Computed values

NiZn5 [P-62m]; r²SCAN; R(450 nm) 67 %; R(550 nm) 54 %; R(633 nm) 44 %; R(650 nm) 47 %
Hf2Pd3Au3 [R32]; r²SCAN; interband contribution to ε2 at 0.5 eV 18; interband contribution to ε2 at 0.75 eV 4.8; interband contribution to ε2 at 1 eV 3.0; interband contribution to ε2 at 1.25 eV 5.9; interband contribution to ε2 at 1.5 eV 11; interband contribution to ε2 at 2 eV 29